Simulation summary

Within rev-vdW-DF2, an ordered monolayer of the thiol C6H6S (R-SH → RS* + ½ H2, R = phenyl) on bare W(110) (4.04 molecules per nm², 2 per cell) (remark: this kind of calculation missed its lab check) is found to have a monolayer thickness d between the uppermost atoms of the uncoated substrate and of the molecules, neglecting H of 6.1 angstrom.

Within rev-vdW-DF2, an ordered monolayer of the carboxylic acid C5H10O2 (R-COOH → RCOO* + H*, R = butyl, H* on a surface anion) on clean α-Al2O3(0001) surface (molecular coverage 3.41 nm⁻², 2 per periodic cell) (remark: this kind of calculation missed its lab check; a surface atom has sunk, which raises the work function, and another form may be as low) is found to have a monolayer thickness d between the uppermost atoms of the uncoated substrate and of the molecules, neglecting H of 5.5 angstrom.

Within rev-vdW-DF2, an ordered monolayer of the amine C10H6F17N (R-NH2 → RNH2*, R = 1H,1H,2H,2H-perfluorodecyl) on adsorbate-free Cu(111) surface (molecular coverage 3.04 nm⁻², 1 per periodic cell) (remark: this kind of calculation missed its lab check) is found to have a monolayer thickness d between the uppermost atoms of the uncoated substrate and of the molecules, neglecting H of 12.1 angstrom.

Within rev-vdW-DF2, an ordered monolayer of the thiol C6H6S (R-SH → RS* + ½ H2, R = phenyl) on adsorbate-free Mo(110) surface (molecular coverage 4.09 nm⁻², 2 per periodic cell) (remark: this kind of calculation missed its lab check) is found to have a monolayer thickness d between the uppermost atoms of the uncoated substrate and of the molecules, neglecting H of 6.3 angstrom.

Within rev-vdW-DF2, an ordered monolayer of the phosphonic acid C12H27O3P (R-PO(OH)2 → RPO3H* + H*, R = dodecyl, H* on a surface anion) on bare anatase TiO2(101) (2.58 molecules per nm², 1 per cell) (remark: this kind of calculation missed its lab check) is found to have a monolayer thickness d between the uppermost atoms of the uncoated substrate and of the molecules, neglecting H of 9.1 angstrom.

An ordered monolayer of the sulfonic acid C12H26O3S (R-SO3H → RSO3* + H*, R = dodecyl, H* on a surface anion) on unmodified HfO2(001) in the monoclinic phase (molecular coverage 2.53 nm⁻², 2 per periodic cell) was studied in rev-vdW-DF2 (remark: this kind of calculation missed its lab check; includes a rearrangement of the surface), where its monolayer thickness d between the uppermost atoms of the uncoated substrate and of the molecules, neglecting H equals 9.3 angstrom.

Within rev-vdW-DF2, an ordered monolayer of the sulfonic acid C18H38O3S (R-SO3H → RSO3* + H*, R = octadecyl, H* on a surface anion) on pristine Cu2O(111) (molecular coverage 4.84 nm⁻², 3 per periodic cell) (remark: this kind of calculation missed its lab check; a non-stoichiometric surface may be more stable; not every molecule is bonded to the surface; protons moved, so the layer isn't quite the equation's product; includes a rearrangement of the surface) is found to have a monolayer thickness d between the uppermost atoms of the uncoated substrate and of the molecules, neglecting H of 22.2 angstrom.